Simulation summary

| Crystal | Space group | Functional | Result |
|---|---|---|---|
| Ca3Sn2S7 | #55 | r2SCAN | electron effective mass along c 0.19 m_0; me*[010] 0.24 m_0; electron effective mass me* along the a direction 0.27 m_0 |
| Rb3TlW2S8 | #164 | r²SCAN+rVV10 | in-plane (ab) electron effective mass 1.1 m_0; electron effective mass along c 1.4 m_0 |
| NaYSnCl6 | P-31c | r²SCAN+rVV10 | in-plane (ab) electron effective mass 1.6 m_0; electron effective mass along c 0.93 m_0 |
| Sr3AlN3 | #176 | r2SCAN | in-plane (ab) electron effective mass 0.21 m_0; electron effective mass along c 0.42 m_0 |